| formula | symmetry | case | theory | magnetization M [μB per atom] |
|---|---|---|---|---|
| Rh2USi2 | Fmmm, No. 69 | under biaxial strain of +1.5% in the (110) plane | PBEsol+SOC | 0.00 |